ordered NiZr0.25Ti0.75 in I4/mmm, no. 139 by SevenNet-l3i5 (machine-learned potential) → single-crystal elastic constant C11 170.0 GPa, single-crystal elastic constant C12 145.1 GPa, single-crystal elastic constant C13 126.1 GPa, single-crystal elastic constant C33 143.6 GPa, single-crystal elastic constant C44 -58.11 GPa, max. Γ phonon freq. (computed cell) 275.3 cm⁻¹
platinum palladium arsenide PtPd8As2 in P-1, no. 2, neutral missing As atom, 33-atom supercell by HSE06 hybrid DFT → D(E) averaged from about 0.4 eV below to about 0.4 eV above EF 0.493 states/eV per atom
gadolinium copper oxide GdCuO2 in R-3m, no. 166, (11-20) slab, 7.2 Å thick by r2SCAN meta-GGA → ionization potential 3.90 eV
Ba2Ca7 in P-31m by SevenNet-l3i5 (machine-learned potential) → atomic volume 46.7 Å3/atom